Computed values

r2SCAN+rVV10 predicts that the 119Sn Mössbauer spectrum of Li2HgSnSe4 (I-42m) has an isomer shift against CaSnO3 or SnO2 (Sn) of 1.54 mm/s, a quadrupole splitting (Sn) of 0.14 mm/s, a field gradient Vzz (Sn) of -1.68 ×10²¹ V/m² and a field gradient's asymmetry (Sn) of 0.00.
r²SCAN gives Li₃LaAs₂ (lithium lanthanum arsenide) (P3̄m1) a quadrupole coupling size (As) of 7.37 MHz and a highest NQR line (As) of 3.69 MHz.